Computed values

Q: What does r2SCAN give for Ti4NiSi in P4/mcc, tetragonal?
A: The plasma frequency is 1.98 eV, the rms Fermi velocity is 1.69 ×10⁵ m/s, the resistivity times mean free path is 23.2 ×10⁻¹⁶ Ω m², the lowest plasma frequency is 1.88 eV, the highest plasma frequency is 2.16 eV and the resistivity times mean free path along best axis is 19.4 ×10⁻¹⁶ Ω m².

Q: What does r2SCAN give for Cs3AlH6 in Fm-3m, cubic?
A: The distance to the next valence band is 0.00 eV.